Calculated properties

Task: estimate the PBEsol ΔSCF on r²SCAN+rVV10 geometries result for an O atom (in C5H10O2; bonded to H and C; accepting an H bond from O) of reacted tBuCOOH (turned into C6H13O2 (with CH3 from the slab, on Si)) on α-cristobalite SiO2(101) with 2.4 OSiMe3 and 2.4 OH per nm² (coverage 0.61 per nm²) (remark: its lab check passed, but had no case like this; one of several forms of this termination; other products may be lower).
Answer: O 1s XPS peak position on a binding-energy scale zeroed at the adsorbate-free surface's vacuum level and calibrated with one measured line 537.95 eV and E_B(O 1s) − E_B(substrate O 1s) 0.73 eV